compound	case	theory	remark	ground-state partial charge on F from Bader analysis [e]	Bader charge on core-ionised F, counting the hole's positive charge [e]	change in adsorbate Bader electron population from the ground state to the core-hole state (overestimates electron transfer)	range of initial-state F 1s core-level shifts among like atoms (max − min) [eV]
bare α-Al2O3(0001)	F atom (bonded to B; one of 2 alike) of intact adsorbed BF3, coverage 0.73 per nm²	r2SCAN on r2SCAN+rVV10 geometries	partly dissociated, with a bond stretched by over 18%	-0.84	-0.01	0.12	0.10